Calculated properties

Task: estimate the r2SCAN meta-GGA result for the Fᵢ–Li_{Zn} pair in monoclinic InGaZnO₄ (space group #10) (cation-ordered structure, total magnetic moment 2 μB for q = 0 and 1 μB for q = -1) (remark: the same atoms are lower as another defect; from an extrapolated curve; such barriers missed their lab check, and real ones can be far lower).
Answer: classical capture barrier from the configuration-coordinate curves (hole capture at charge -1) 0.08 eV and Marcus capture barrier (hole capture at charge -1) 0.07 eV

Q: What does GGA-PBEsol give for the band of the O-H stretch of OH bonded to Si (3 modes per cell) at the reacting site before the step O-H* + MoO2Cl2 → O-MoO2Cl* + HCl on Si₀.₅Ge₀.₅(100) in which the dimer Si carries OH and the dimer Ge carries H, alternating sides along the row (cell area 1.2 nm²) (remark: one random arrangement of the alloy)?
A: The harmonic wavenumber (intensity-weighted mean) is 3692 cm-1.

Q: What does r²SCAN+rVV10 give for Fe_i (intralayer) in free-standing monolayer 1T-PtSe₂ (remark: such values missed their lab check)?
A: The transition level above valence band (+1/0) is 0.31 eV, the transition level below conduction band (+1/0) is 1.26 eV, the transition level relative to the vacuum level (+1/0) is -5.64 eV, the transition level above valence band (0/-1) is 1.35 eV, the transition level below conduction band (0/-1) is 0.22 eV and the transition level relative to the vacuum level (0/-1) is -4.60 eV.

Q: What does RPBE on r²SCAN geometries give for H interstitial at the (111) CTB in cubic Pt (space group #225) (remark: not checked against measurements)?
A: The segregation energy (on the lowest site in the fault, negative if bound) is -0.058 eV.

Q: What does rev-vdW-DF2 give for TaBr5 adsorbed on Si-terminated TaSi2(10-12) precovered with 6.5 Br per nm² (1.53 nm² cell) (remark: this method missed its lab check on clean surfaces; an adsorbed state may be short-lived; the clean surface was searched harder than the layer; it binds differently on the clean surface)?
A: The change in adsorption energy from the clean surface (positive if weaker) is 1.69 eV.

Q: What does r²SCAN molecular dynamics give for the recoil ejection of HfF from the surface of rearranged form of amorphous HfO2 with F, then modified (O replaced by 2 F: 3.3 per nm²) (outward normal recoil of the entire HfF group, E = 15.31 eV (1 Hf-O + 5 Hf-F bonds to the substrate, Hf depth 2.21 Å from the topmost atom), 1.19 nm² lateral cell, 0 K, 1 trajectory, ejected fragment = kicked atoms + ligands carried along − any that split off) (remark: may be off, as the trajectory didn't conserve energy well; a learned potential made the glass)?
A: The magnetic moment within the departing fragment's atomic spheres (at 140.55 fs) is 0.00 μB, the magnetic moment within the departing fragment's atomic spheres (at 164.54 fs) is 0.00 μB, the magnetic moment within the departing fragment's atomic spheres (at 188.53 fs) is 0.00 μB, the magnetic moment within the departing fragment's atomic spheres (at 209.53 fs) is 0.00 μB and the magnetic moment within the departing fragment's atomic spheres (at 236.53 fs) is 0.00 μB.

Task: estimate the LAK on r²SCAN geometries result for a Ga atom (bonded to 4 O at 1.81 to 1.88 Å) (the higher in coupling of 2 such) in amorphous InGaZnO_x (In/Ga/Zn molar ratio 3/2/1) (non-defective cell, melt-quench realization 4) (remark: such values missed their lab check; a learned potential made the glass).
Answer: quadrupole coupling C_Q of ⁷¹Ga 12.8 MHz

Q: What does DD-PBE0 on HSE06 geometries give for the Zn_{Ga}–Mn_{Ga} pair in α-GaN (charge +1, spin 1, about Cs symmetry, nucleus: Ga with 4 N at 1.92 to 2.02 Å, 3.19 Å from the atom with the most spin, mean of 2 alike) (remark: the isotropic part lacks core polarization)?
A: The isotropic ⁶⁹Ga hyperfine coupling a is 26.5 MHz and the axial ⁶⁹Ga hyperfine coupling b (A∥ = a + 2b) is 2.18 MHz.

Q: What does LAK on r²SCAN geometries give for an O atom (bonded to 3 Ga; 3.34 Å from the defect) at interstitial H (charge -1; as a hydroxyl; nearest metals Ga at 2.3 Å, Ga at 2.3 Å, Ga at 2.4 Å, Ga at 2.5 Å and Ga at 2.9 Å) in amorphous Ga2O3 (remark: such values missed their lab check; a learned potential made the glass; metals trap two of the electrons; includes a lasting rearrangement of the glass)?
A: The quadrupole coupling C_Q of ¹⁷O is 3.99 MHz.

Q: What does HSE06 (partly with r²SCAN force constants) + T-matrix and Boltzmann transport give for Co_{C} in cubic diamond (C) (defect charge -2, spin moment 3 μ_B, phonon-electron scattering not included) (remark: the same calculation in r2SCAN missed its lab check on dopants that give free carriers; leaves out scattering by the defect's spin or reorientation; from a small supercell, whose images affect the defect strongly)?
A: The threshold defect concentration (lowering the lattice thermal conductivity at 300 K by 10%) is 1.3e+18 cm⁻³ and the threshold defect concentration (lowering the lattice thermal conductivity at 300 K by 50%) is 2e+19 cm⁻³.

Task: estimate the rev-vdW-DF2//r²SCAN+rVV10 result for NO adsorption on clean Ia-3 In₂O₃(111) (intact molecule, surface coverage 0.56 nm^-2) (remark: not checked against measurements; a self-trapped state could be lower; the gap nearly closes, so it's sensitive to the cell and method).
Answer: adsorption energy (negative if bound) -1.05 eV

Q: What does optB88-vdW on rev-vdW-DF2 geometries give for an ordered monolayer of the thiol C6H5F9S (R-SH → RS* + ½ H2, R = 1H,1H,2H,2H-perfluorohexyl) on clean Ir(111) single-crystal surface (surface density 2.24 molecules per nm², 1 in each cell) (remark: not checked against measurements; noisy by about 0.05 eV)?
A: The work function of the uncoated surface is 5.78 eV.